Computed values

According to RPBE//rev-vdW-DF2, the reaction AlH2(Cp)* → AlH2* + (Cp)* on Al-terminated γ-TiAl(110) (remark: a bond is so stretched that an adsorbate may be little more than its pieces) has an activation barrier from the adsorbed reactant of 0.70 eV.